Calculated properties

Within DFT-r2SCAN, the hydrogen–tin complex (H_i–Sn_Si) in alpha-quartz silica [P3221] (net charge +1 e) is found to have a Bader charge of Si (one atom 4.0 Å from the defect's centre) of 3.22 e.

A surface Si atom (bonded to H and 2 Si, and to C of the adsorbate; 1.5 Å below the adsorbate-free surface's top heavy atom) beside reacted hexafluorobutadiene (split into C4F5 (on Si) and F (on Si)) on OH/H-terminated Si(100)-(2×1) (one of each per dimer, all OH on the same side of the dimer row) (adsorbed at an areal density of 0.85/nm²) was studied in r2SCAN on r2SCAN+rVV10 geometries (remark: other products may be lower), where its Bader charge of Si (ground state) equals 1.29 e and its Bader charge of Si (with the core hole, counting its charge) equals 0.10 e.

Within DFT-r2SCAN, Cl on C's site in 4H-SiC [P63mc] (4H polytype, charge -1, on the C site with 4 Si at 1.88 to 1.90 Å) is found to have a Bader charge of Si (mean over 2 atoms 2.2 Å from the defect's centre) of 2.72 e, a Bader charge of Si (one atom 2.6 Å from the defect's centre, the lower in value of 2 sorts there) of 1.87 e, a Bader charge of Si (one atom 2.6 Å from the defect's centre, the higher in value of 2 sorts there) of 1.94 e, a Bader charge of C (mean over 7 atoms 3.1 Å from the defect's centre, the lower in value of 2 sorts there) of -2.79 e, a Bader charge of C (mean over 5 atoms 3.1 Å from the defect's centre, the higher in value of 2 sorts there) of -2.74 e and a Bader charge of C (mean over 3 atoms 5.4 Å from the defect's centre) of -2.75 e.

A vacancy of N next to a vacancy of Si in β-Si3N4 [P63/m] (charge -3, on the N site with 3 Si at 1.73 Å) was studied in DFT-r2SCAN (remark: the vacancy's electrons may be shared out unevenly), where its Bader charge of Si (mean over 2 atoms 2.1 Å from the defect's centre) equals 2.28 e, its Bader charge of N (one atom 2.2 Å from the defect's centre) equals -2.20 e, its Bader charge of N (mean over 2 atoms 2.3 Å from the defect's centre) equals -2.21 e, its Bader charge of N (one atom 2.7 Å from the defect's centre) equals -2.28 e, its Bader charge of Si (mean over 2 atoms 3.0 Å from the defect's centre) equals 3.08 e and its Bader charge of N (mean over 2 atoms 3.0 Å from the defect's centre) equals -2.32 e.